Calculations on Si: silicon with 1 C and 2 N added, and 1 Si removed, structure 0b1008 with PBEsol yield a net change in energy since the start of -0.28 eV.